Calculated properties

DFT (r2SCAN) run on amorphous Ga2O3, O atom (bonded to 3 Ga at 1.84 to 2.10 Å), defect-free, quenched sample 8 (remark: such values missed their lab check; a learned potential made the glass) finished: quadrupole coupling C_Q of ¹⁷O = 5.18 MHz, field-gradient asymmetry η = 0.40
DFT (r2SCAN) run on a-In–Ga–Zn–O with cation ratio In:Ga:Zn = 2:1:2, In atom (bonded to 6 O; 3.70 Å from the defect) at an O vacancy with one H 2.1 Å away (charge -1; as H on metal; the missing O was bonded to 3 In and 1 Zn; the metals nearest to the vacant site are Zn at 1.7 Å, In at 1.7 Å, In at 2.1 Å, In at 2.6 Å and Zn at 3.6 Å) (remark: not checked against measurements; a learned potential made the glass; it may ionize in a larger cell; metals trap two of the electrons, and in HSE06 such forms are almost never as stable as charge +1; without the cell's charged background, about 0.2 eV higher per unit of positive charge; with the core hole its sign may differ) finished: initial-state In 1s binding-energy shift (relative to its element's mean in the defect-free film) = 0.29 eV, initial-state In 1s binding-energy shift (relative to the same atom without the defect) = -0.14 eV
DFT (r2SCAN) run on TiSi (Pnma, no. 62), vacancy-mediated migration of Nb, on Ti's site, paired with a vacancy of Ti, axes b < c < a (remark: this method missed its lab check) finished: activation energy of diffusion at a fixed vacancy concentration = 3.80 eV
PBEsol + defect scattering theory run on YSi (Cmcm, no. 63), V_{Y}-O_{i} associate, in a hole beside the vacant site (remark: not checked against measurements; probably only metastable against splitting into two defects) finished: residual resistivity in the dilute limit (averaged over directions) = 75.4 μΩ cm per at.%
HSE06-D3(BJ)//r²SCAN+rVV10 run on β-ZrF4(100) with one added ZrF4 unit, reaction Zr(CH3CN)* + 4 F* → ZrF4(CH3CN)(g) at the added Zr atom (originally bonded to 6 F), 1.54 nm² cell (remark: not checked against measurements) finished: desorption energy of the etch product = 2.37 eV
rev-vdW-DF2 run on Rh(CH2CHCH2)2 adsorbed on Rh(111) already carrying 3.8 N adatoms per square nanometre, 1.57 nm² cell finished: shortest bond from adsorbate Rh to surface Rh = 2.49 Å, shortest bond from adsorbate C to surface Rh = 2.10 Å, longest Rh-C bond length within the adsorbate = 2.21 Å, longest C-C bond length within the adsorbate = 1.47 Å
DFT (r2SCAN) run on a Ge vacancy near the interface of GeO2 on Ge(001), 0.1 Å into the amorphous GeO2 from interface 2, at a site bonded to 1 Ge + 3 O, Fermi level at the VBM of Ge, against Ge (remark: one site in one model; the defect moves or rebonds away from this site; not checked against measurements) finished: formation energy (charge -1) = 2.16 eV, formation energy (charge -2) = 2.40 eV
binary-encounter-Bethe (BEB) theory on Hartree-Fock orbitals with an ωB97M-V threshold run on gaseous pyridine (remark: not checked against measurements) finished: total electron-impact ionization cross section at 10 eV = 0.0836 Å², total electron-impact ionization cross section at 12 eV = 0.804 Å², total electron-impact ionization cross section at 15 eV = 1.94 Å²